AgCdNaS2 (P3m1) by HSE06 hybrid DFT -> computed direct band gap 0.94 eV
K4P2Zn (R-3m) by HSE06 hybrid DFT -> computed direct band gap 1.76 eV